Computed values

formula & symmetry & case & theory & remark & substitution energy [eV] \\
\hline
Ga7AsSb6 & Imm2 & S substituting for Sb (site 3 of 3), 1 in 12 & r2SCAN+rVV10+SOC & doubtful: it includes the strain energy of another functional's geometry & -0.08 \\
AuCu2Zn & I4/mmm & Ga substituting for Au, 1 in 8 & PET-OMat-S (machine-learned potential) & - & 0.01 \\
stannite copper cadmium germanium selenide & I$\bar{4}$2m & substitutional Sc on the Cd site, 1-in-5 replacement & r2SCAN meta-GGA & - & -1.58 \\
2H-tantalum disulfide & - & substitutional Cl on the S site, 1-in-16 replacement & optB88-vdW & doubtful: the cells may differ in a second way, such as a distortion that only some of them made, so their differences needn't come from the stated change & -0.59 \\
titanium disilicide & P3$_{2}$12 & substitutional Ta on the Ti site, 1-in-9 replacement & r2SCAN meta-GGA & - & 0.01 \\
A15 Ta$_{3}$Au & - & substitutional Ru on the Au site, 1-in-8 replacement & optB88-vdW & doubtful: it includes the strain energy of another functional's geometry & -1.02 \\
A15 Mo3Ge & Pm-3n & Sb substituting for Ge, 1 in 8 & DFT-LDA & doubtful: it includes the strain energy of another functional's geometry & 1.25 \\
Ba2LaRuO6 & R-3 & Rb substituting for Ba, 1 in 6 & PET-OMat-S (machine-learned potential) & not the ground state & 2.98 \\
Au5Sn & R32 & Y substituting for Au (next to 10 Au and 2 Sn), 1 in 20 & HSE06 hybrid DFT & doubtful: it includes the strain energy of another functional's geometry & -2.13 \\
alpha-cristobalite germanium dioxide & P4$_{1}$2$_{1}$2 & substitutional Ag on the Ge site, 1-in-8 replacement & GGA-PBEsol & - & 7.51 \\
LaScIn & P4/nmm & substitutional Cd on the In site, 1-in-8 replacement & SOGGA & doubtful: it includes the strain energy of another functional's geometry & 0.67 \\
Al3AsSb2 & Pm & Zn substituting for Al (site 4 of 6), 1 in 12 & PET-MAD-S 1.6 (machine-learned potential) & - & 0.55 \\
W$_{3}$Si$_{5}$C$_{8}$ & Cm & substitutional Al on the Si site (site 5 of 5), 1-in-10 replacement & MACE-MPA-0 (machine-learned potential) & doubtful: it relaxed to a cell whose proportions differ from the given one's by over 8% & 0.08 \\
SnPt$_{4}$S$_{10}$ & P$\bar{1}$ & substitutional Fe on the Pt site (site 2 of 2), 1-in-8 replacement & r2SCAN meta-GGA & doubtful: it includes the strain energy of another functional's geometry & 0.71 \\
magnesium orthosilicate & Cmc2$_{1}$ & substitutional Mo on the Si site, 1-in-6 replacement & GGA-PBEsol & - & 3.66 \\
MoNi9Al2 & P4/mmm & Zn substituting for Ni (site 3 of 4), 1 in 36 & PET-OMat-S (machine-learned potential) & - & 0.17 \\
Sr$_{2}$As & I4/mmm & substitutional Ge on the As site, 1-in-10 replacement & vdW-DF-C09 & doubtful: it includes the strain energy of another functional's geometry & 1.13 \\
MoAl$_{5}$ & P6$_{3}$22 & substitutional Ir on the Al site (site 2 of 3), 1-in-40 replacement & HSE06 hybrid DFT & - & -0.06 \\
Rb$_{3}$KAu$_{2}$Sb$_{2}$ & Pm & substitutional Na on the Rb site (site 1 of 3), 1-in-12 replacement & optB88-vdW & doubtful: it includes the strain energy of another functional's geometry & 0.44 \\
ScPd$_{5}$Te & P4/mmm & substitutional S on the Te site, 1-in-4 replacement & r2SCAN meta-GGA & - & 0.27 \\
Hf2Zr2NbN5 & C2 & Na substituting for Zr (site 1 of 2), 1 in 6 & HSE06 hybrid DFT & - & 1.65 \\
Ba$_{2}$AgO$_{3}$ & Immm & substitutional Sb on the Ag site, 1-in-5 replacement & r2SCAN+SOC & doubtful: it includes the strain energy of another functional's geometry & -1.79 \\
α-Zn3P2 & P42/nmc & V substituting for Zn (site 3 of 3), 1 in 24 & r2SCAN meta-GGA & - & 0.30 \\
YTl$_{2}$InBr$_{6}$ & R3 & substitutional Cd on the In site, 1-in-4 replacement & r2SCAN meta-GGA & - & 0.95 \\
Mg$_{3}$CdO$_{4}$ & Pmn2$_{1}$ & substitutional Ga on the Cd site, 1-in-4 replacement & DFT-LDA & doubtful: it includes the strain energy of another functional's geometry & -1.00 \\
Sc$_{3}$GeN$_{2}$ & P6$_{3}$/mmc & substitutional As on the N site, 1-in-12 replacement & SCAN+rVV10 & doubtful: it includes the strain energy of another functional's geometry & 3.72 \\
Mg3V2O8 & Cmce & As substituting for Mg (site 1 of 2), 1 in 6 & HSE06 hybrid DFT & doubtful: it includes the strain energy of another functional's geometry & 6.01 \\
Ta$_{2}$Se & P4/nmm & substitutional W on the Ta site (14-fold site), 1-in-16 replacement & r2SCAN+D3(BJ) & - & 0.49 \\
Sc$_{10}$Sb$_{3}$Te$_{3}$ & P$\bar{6}$2m & substitutional I on the Te site, 1-in-6 replacement & PET-OMAD-S (machine-learned potential) & - & 1.20 \\
UPt$_{2}$Si$_{2}$ & Fmmm & substitutional Nb on the U site, 1-in-6 replacement & MACE-MPA-0 (machine-learned potential) & doubtful & 1.37 \\
La2AgSi3 & Fmmm & Lu substituting for La (next to 4 Ag and 8 Si), 1 in 8 & BEEF-vdW & doubtful: it includes the strain energy of another functional's geometry & 0.84 \\
HfFeCoGa & F$\bar{4}$3m & substitutional Sn on the Ga site, 1-in-8 replacement & r2SCAN meta-GGA & - & 0.88 \\